First-principles data

At the MACE-MPA-0 (machine-learned potential) level, trigonal potassium sodium copper telluride KNaCu2Te2 in P-3m1, #164 shows a minimum optical phonon frequency ω_min at the Γ point (imaginary modes negative) of 33.20 cm^-1.
At the SevenNet-0 (machine-learned potential) level, tetragonal InPO4 in I-4, #82 shows a minimum optical phonon frequency ω_min at the Γ point (imaginary modes negative) of 97.73 cm^-1.